{"formula": "TiNi6Zn", "sg": "P4/mmm", "case": "neutral Zn monovacancy (VZn), 32-atom cell, μi = μi(pure element)", "xc": "DFT (PBEsol)", "E_form [eV]": 2.64}
{"formula": "CuN3C3H4Cl", "sg": "P-1", "case": "neutral interstitial Cu (Cu_{i}), 24-atom cell, μi = μi(pure element)", "xc": "r²SCAN+D3(BJ)", "E_form [eV]": 2.79}
{"formula": "MgIn2Ga9", "sg": "P4/mmm", "case": "neutral In-on-Ga antisite defect (InGa) (site 1 of 4), 24-atom cell, μi = μi(pure element)", "xc": "HSE06 hybrid DFT", "remark": "doubtful: it includes the strain energy of another functional's geometry", "E_form [eV]": 0.34}
{"formula": "LiSrCrF6", "sg": "P312", "case": "neutral interstitial H (H_{i}), 27-atom cell, μi = μi(pure element)", "xc": "HSE06 hybrid DFT", "remark": "doubtful: it includes the strain energy of another functional's geometry", "E_form [eV]": 1.96}
{"formula": "LaAg5Zn7", "sg": "C2", "case": "neutral Zn monovacancy (VZn) (next to 4 Ag, 2 La and 6 Zn), 26-atom cell, μi = μi(pure element)", "xc": "r2SCAN meta-GGA", "E_form [eV]": 0.35}
{"formula": "Sr4TaTi3O12", "sg": "Im-3m", "case": "neutral Ti-on-Sr antisite defect (TiSr), 40-atom cell, μi = μi(pure element)", "xc": "r2SCAN meta-GGA", "E_form [eV]": 6.11}
{"formula": "BaAl2Se2Te2", "sg": "Cccm", "case": "neutral Se monovacancy (VSe), 28-atom cell, μi = μi(pure element)", "xc": "SG4", "E_form [eV]": 3.03}
{"formula": "MgAg2Ga5", "sg": "Pbam", "case": "neutral Ga monovacancy (VGa) (next to 4 Ag, 6 Ga and 2 Mg), 32-atom cell, μi = μi(pure element)", "xc": "DFT (PBEsol)", "E_form [eV]": 0.21}